Simulation summary

Crystal, Space group, System, Theory, Remark, Result
beta-molybdenum disilicide, -, Cl interstitial, r2SCAN with HSE06 band edges, an unsure finite-size correction; a lower state may be missing; this method missed its lab check, trap level Et − Ev (1+/1-) 0.34 eV; trap depth Ec − Et (1+/1-) 0.20 eV
polar orthorhombic (Pca21) HfO2 with Ba on 3.12% of the cation sites and compensating vacancies on 1.56% of the O sites, -, "(001) film at +3% biaxial strain, one quasi-random Hf31BaO63 cell, lowest unconstrained path found for polarization reversal in 32 formula units", HSE06 on r2SCAN+rVV10 geometries, not checked against measurements, activation barrier for ferroelectric switching 48.5 meV per formula unit
amorphous In-Ga-Zn oxide (In:Ga:Zn = 3:1:1), -, "O atom (neighbours Ga at 1.91 Å (which has 5 O), Zn at 1.98 Å (4 O), Zn at 2.06 Å (5 O), In at 2.08 Å (6 O); 3.38 Å from the defect) at an O vacancy (charge 0; the missing O was bonded to 2 In and 1 Zn; nearest metals In at 1.7 Å, Zn at 1.8 Å, In at 1.9 Å, In at 3.3 Å and Zn at 3.3 Å)", r2SCAN with a full core hole, such values missed their lab check; a learned potential made the glass; it may ionize in a larger cell; includes a lasting rearrangement of the glass, O K-edge absorption onset shift relative to the same atom without the defect -0.11 eV; E_centroid(with defect) − E_centroid(without defect) for the same atom's O K-edge absorption 0.29 eV
gaseous WO2I, -, 10 Pa in 100 Pa of N2, unimolecular rate theory on r2SCAN-D4//PBE0-D3(BJ), the same calculation in ωB97M-V missed its lab check on main-group rates, log10 of the upper-bound overall first-order rate of one-step unimolecular decomposition in s⁻¹ at 100 °C -34.1; log10 of the upper-bound overall first-order rate of one-step unimolecular decomposition in s⁻¹ at 200 °C -24.3; log10 of the upper-bound overall first-order rate of one-step unimolecular decomposition in s⁻¹ at 300 °C -18.0; log10 of the upper-bound overall first-order rate of one-step unimolecular decomposition in s⁻¹ at 400 °C -13.7
loss of I⁺ from gas-phase SnH2I⁺ leaving neutral SnH2, -, -, ωB97M-V//ωB97X-D3(BJ), not checked against measurements, ΔE of dissociation at 0 K 4.41 eV
"tetragonal P42/nmc phase of HfO2 with Gd (6.25% of cation sites) and Ce (3.12% of cation sites), charge-balanced by vacancies on 1.56% of the O sublattice", -, "zero pressure, one Hf29Gd2CeO63 SQS", HSE, "not checked against measurements; the tetragonal cell is distorted, and is tetragonal only on average; 4f levels left out", computed bandgap (counting any defect levels) 4.04 eV
trinickel silicide, "Pm-3m, cubic", "N at a vacancy trap on the Ni sublattice, N in 5-fold Ni coordination", r2SCAN+rVV10 on rescaled r2SCAN geometries, not checked against measurements, "binding energy of interstitial nitrogen to the vacancy excluding ZPE (positive for attraction) 0.90 eV; energy released when the vacancy captures an interstitial N atom (positive if exothermic, with r²SCAN zero-point correction) 0.91 eV"
HfBe5, P6/mmm, r2SCAN structure, r²SCAN, -, average carrier speed at the Fermi level 5.49 ×10⁵ m/s
2 ML of pseudomorphic Ni on Cu(111), -, -, GGA-PBEsol, the added element's arrangement is assumed, work function 5.16 eV
oxygen vacancy in amorphous Ga–Zn–O (Ga:Zn = 1:5), -, "EF at CBM, ½O2 as reference state, 150-atom structure no. 7", DD-PBE0, a learned potential made the glass; not checked against measurements; corrected for the glass's own relaxation, "ΔEf of the most stable configuration among the sites, q = +2 3.38 eV"
(001) face of bare monoclinic HfO2, -, "ordered monolayer of the thiol C4H10S (R-SH → RS* + H*, R = butyl, H* on a surface anion), coverage 3.79 molecules nm⁻², 1 per surface cell", rev-vdW-DF2, this kind of calculation missed its lab check, "molecular layer thickness, taken as the vertical distance from the uncoated surface's top atom to the layer's top atom, H not counted 4.7 Å"
gaseous SiH2(iBu)⁻, -, "singlet, anion of: dihydrido(isobutyl)silicon", ωB97X-D3(BJ), -, zero-point energy 3.697 eV
amorphous In-Ga-Zn-O (In:Ga:Zn = 1:1:4), -, "O atom (neighbours Zn at 1.93 Å (which has 4 O), Zn at 1.96 Å (4 O), Zn at 1.97 Å (4 O), Zn at 2.03 Å (4 O)), defect-free melt-quenched model 4, after rearrangement to a lower-energy configuration, 1 eV broadening, energies calibrated against the measured peak of ZnO", r2SCAN with a full core hole, such values missed their lab check; a learned potential made the glass, leading-edge position of the O K-edge XAS at σ_abs = 0.25 Mb 532.28 eV; spectral centroid Ec of the oxygen K-edge absorption in the range 528 to 548 eV 538.58 eV; energy of the 1st of 3 peaks in the oxygen K-edge X-ray absorption spectrum 536.2 eV; O K-edge XAS peak position (peak 2 of 3) 539.4 eV; O K-edge absorption peak energy (3rd of 3 peaks) 546.0 eV
[Cu(C3H4N2)2(H2O)4]2+ cation in aqueous media, -, "octahedral, doublet, ligand bound by 2 ring N, protonated at ring N ×2; ligand, in any protonation state: pyrazole", ωB97M-V/SMD//B3LYP-D4 with no outer waters, -, HOMO energy -9.930 eV; energy of the lowest unoccupied molecular orbital (which may be diffuse) -0.798 eV; continuum-model energy of solvation -774.0 kJ/mol; μ (center-of-mass origin) 12.52 D
a-InGaZnO4 (cooling rate 3 K/ps), -, "In atom (bonded to 6 O at 2.05 to 2.56 Å), undefected host, quenched structure no. 2", r²SCAN, "such values missed their lab check, which had only other elements; a learned potential made the glass", ¹¹⁵In quadrupole coupling C_Q (eQV_zz/h) 316 MHz; electric-field-gradient (EFG) asymmetry η 0.28
complex of Ga(CH3)2I with SiH2ICH3 formed when Ga(CH3)3 and SiH2I2 exchange ligands in the gas phase, -, multiplicity: singlet, ωB97X-D3(BJ), -, Si-C internuclear distance for the bond formed in going from reactants to products 1.85 Å; Mayer bond order of the Si–C bond formed in the reaction 1.15
amorphous Ga-Zn oxide (Ga:Zn = 1:1), -, "Ga atom (neighbours O at 1.83, 1.84, 1.85 and 1.87 Å; nearest metal Ga at 3.06 Å; 4.98 Å from the defect) at an O vacancy holding one H (charge 0; as H on metal; the missing O was bonded to 2 Ga and 1 Zn; nearest metals Zn at 1.8 Å, Ga at 1.9 Å, Ga at 2.1 Å, Zn at 3.4 Å and Ga at 3.5 Å)", r²SCAN, a learned potential made the glass; this form is never the stable one in HSE06, atomic s spin population ρs in the PAW sphere 0.004 electrons; p-orbital spin population in the atom's PAW sphere 0.003 electrons; d-orbital spin population in the atom's PAW sphere 0.001 electrons
OH-terminated amorphous SiO2 (4.1 OH nm⁻²), -, "reaction OH* + MeSO3H → O3SMe* + H2O (MeSO3H = methanesulfonic acid), supercell area of 1.45 nm²", HSE06-D3(BJ)//r2SCAN+rVV10, not checked against measurements; one patch of a glass that a learned potential made; the slab has a lower form, "adsorbed-product state energy with respect to the isolated reactants -0.83 eV; ΔE, separated reactants → separated products -0.45 eV; desorption energy of the gaseous by-product 0.37 eV"
hexagonal close-packed Ru(0001) with one S adsorbate per cell, -, surface unit cell of area 101 Å², PBEsol + Boltzmann transport, the same calculation in r2SCAN missed its lab check, "diffuse scattering fraction 1 - p (0 for specular scattering) 0.372; slope of film resistivity versus inverse thickness per surface, thick-film limit 2.67 μΩ cm nm; σd (diffuse scattering, per defect) 34.2 Å²; added resistivity × thickness versus the clean surface, scaled to one defect per nm² 2.46 μΩ cm nm"
"few-layer MoS2 (N = 4, stacking order AbA BcB AbA BcB)", -, "site letters run upward, cations lowercase and anions uppercase, doped between two symmetric gate electrodes, Fermi statistics at 300 K, nuclei fixed", LDA, not checked against measurements, "layer-resolved carrier fraction (layer 1 from the bottom, ne = 0.3×10¹³ cm⁻²) 0.17; layer-resolved carrier fraction (layer 2 from the bottom, ne = 0.3×10¹³ cm⁻²) 0.28; layer-resolved carrier fraction (layer 3 from the bottom, ne = 0.3×10¹³ cm⁻²) 0.41; layer-resolved carrier fraction (layer 4 from the bottom, ne = 0.3×10¹³ cm⁻²) 0.14; layer-resolved carrier fraction (layer 1 from the bottom, ne = 1×10¹³ cm⁻²) 0.19; layer-resolved carrier fraction (layer 2 from the bottom, ne = 1×10¹³ cm⁻²) 0.28"
surface reaction Ta(NH2)Cl2(ads) + H(ads) → Ta(NH2)Cl(ads) + HCl(ads) on N-terminated ε-TaN(10-11), -, -, harmonic transition-state theory on rev-vdW-DF2, this method missed its lab check on barriers; a much lower path may exist; the saddle is mainly another motion than the bond's breaking; a reactant or product has no intact minimum, "log10(kf/s⁻¹) at 200 °C, per site at unit coverages -19.2; log10(kf/s⁻¹) at 300 °C, per site at unit coverages -13.3; log10(kf/s⁻¹) at 400 °C, per site at unit coverages -9.1"
hydroxylated (111)-oriented MgO slab with 13.1 bridged OH groups per nm², -, surface O atom (bonded to 6 Mg; 2.3 Å below the surface's top heavy atom; one of 12 alike), r2SCAN ΔSCF on r2SCAN+rVV10 geometries, -, "O 1s core ionization energy (vacuum-level reference, calibrated using one measured peak) 532.23 eV"
a single Co adatom on Ta(110) with Al in a quarter of its top layer, -, -, RPBE, the same calculation in r2SCAN+rVV10 missed its lab check on metal adatoms; the added element's arrangement is assumed, adatom binding energy relative to the free atom (negative = bound) -4.284 eV
aluminum arsenide, -, "S substitutional on As, at the chemical-potential limit giving the lowest formation energy, Δμ(S) = -2.07 eV, Δμ(As) = -1.25 eV (elemental references)", r2SCAN with HSE06 band edges + a hydrogenic model with r2SCAN's band mass, not checked against measurements, formation energy in the 0 charge state with the Fermi level at the valence band maximum 1.26 eV
silicon, -, "divacancy (V2), M_tot = 0 μ_B at q = 0, M_tot = 1 μ_B at q = -1", HISS, may be a broken-symmetry spin state; the spin is unsure; such values missed their lab check, vertical emission energy for recombination of a conduction band electron with the defect in charge state 0 0.18 eV; vertical photoionisation energy for electron release from charge state -1 0.65 eV; vertical emission energy for recombination of a valence band hole with the defect in charge state -1 0.77 eV; vertical optical transition energy for hole ionization at q = 0 1.24 eV
thermal ALD of Mo on Mo(110) using MoI4 and CH3OH, -, "doses: 10 Pa for 2 s then 100 Pa for 10 s, with 5 s purges", a mean-field microkinetic model on r2SCAN+rVV10//rev-vdW-DF2 (worse than guessing on published processes), "this model missed its lab check; unlimited, CVD-like growth from an endless supply of gas, with solid C favoured; not yet steady", "net GPC (Mo, 400 °C) 1.1 atoms/nm²"
"P-doped Ge (Fd-3m, 8.1×10²⁰ cm⁻³, 1.85 at.% substitutional P)", -, "periodic dopants in charge state q = 0, undoped lattice parameters from r2SCAN, w/o SOC, CB edge taken as Ec(L)", TASK on r2SCAN geometries, the same calculation in HSE06 missed its lab check; the band edge that is followed isn't the host's outermost in this method, "computed bandgap shift upon doping, measured between the host-like band edges -0.081 eV"
amorphous Ga2O3, -, "O atom (bonded to 2 Ga at 1.79 Å), defect-free, quenched sample 2", HSE06 on r2SCAN geometries, "such values missed their lab check; a learned potential made the glass; the sign means little, as η is near 1", ¹⁷O quadrupolar coupling constant C_Q -4.82 MHz
SrCdGe, "Pnma, orthorhombic", "relaxed using the r2SCAN functional, b the shortest axis and c the longest", r2SCAN + SOC + Boltzmann transport with a constant mean free path, "the same calculation in r2SCAN missed its lab check; its Fermi surface is small, so slight doping could change this greatly; the mean Hall coefficient's sign depends on the scattering that is assumed", "295 K Hall concentration (unsigned, from the mean Hall coefficient) 0.146 ×10²² cm⁻³; Hall mobility μH at 295 K per nanometer of mean free path 2.55 cm²/(V s)"
wurtzite AlN with Mg on 16.7% of the cation sites and Ta on 8.33% of the cation sites, -, "(0001) film at -2% biaxial strain, one quasi-random Al36Mg8Ta4N48 cell, single domain", GGA-PBEsol, the same calculation in r2SCAN+rVV10 missed its lab check, "piezoelectric modulus d33,f of a laterally clamped film along the surface normal 4.47 pm/V"
tungsten, "Pm-3n, cubic", interstitial F diffusion, r2SCAN + harmonic transition-state theory, not checked against measurements, log10 of the diffusion coefficient in m²/s at 100 °C -14.8; log10 of the diffusion coefficient in m²/s at 400 °C -11.2; log10 of the diffusion coefficient in m²/s at 800 °C -9.5; activation energy for diffusion from the Arrhenius slope at 400 °C 0.59 eV; base-10 logarithm of the Arrhenius prefactor for diffusion in m²/s at 400 °C -6.7
reaction Al(CH3CH(CH2)CH3)(Me-amd)* → Al(Me-amd)* + CH3CH(CH2)CH3* on Al-terminated RuAl(100), -, "Me-amd: N,N'-dimethylacetamidinate", harmonic transition-state theory on rev-vdW-DF2, "this method missed its lab check on barriers; the barrier may be far too high, as the path may not begin at the reactant's lowest pose", "log10 of the forward rate constant in s⁻¹ at 200 °C 1.7; log10 of the forward rate constant in s⁻¹ at 300 °C 3.9; log10 of the forward rate constant in s⁻¹ at 400 °C 5.5; log10(k_rev/s⁻¹) at 300 °C, per site at unit coverages 6.1"